Calculated properties

HISS predicts that V_Si near the interface of SiO2 on strain-relaxed Si0.25Ge0.75(001) (0.2 Å deep in the a-SiO2 layer measured from interface 1, bonded to 2 O and 2 Si) (remark: one site in one model; a metastable level in HSE06; the defect moves or rebonds away from this site; includes a wider rearrangement of the stack; the same calculation in HSE06 missed its lab check) has a 0/-1 CTL relative to the Si0.25Ge0.75 VBM of 0.94 eV.